Computed values

HSE predicts that hexagonal InBiO2(10-10) [#194] (8.7 Å film) has a calculated electronic band gap of 0.00 eV. HSE predicts that Mo3Co5 [Cmmm] has a calculated electronic band gap of 0.00 eV. HSE06+D3(BJ) predicts that a sheet of rhombohedral tin sesquiselenide (Sn2Se3) [#166] (3 layers) has a calculated electronic band gap of 0.00 eV. r²SCAN predicts that In2B2PSb3 [P-4m2] has a calculated electronic band gap of 0.00 eV. HISS gives tetragonal Co3Pt4Cu(110) [#123] (7.6 Å film) a calculated electronic band gap of 0.00 eV. HSE predicts that a (0001) film of BaPb3 (about 14 Å thick, with Sb for the outermost Pb) has a calculated electronic band gap of 0.00 eV. GGA-PBEsol gives rutile molybdenum(IV) oxide(101) (5.2 Å film) a calculated electronic band gap of 0.00 eV. HSE gives the (010) surface of Mg2NiGa3 [Cmcm] (12.7 Å film) a calculated electronic band gap of 0.00 eV.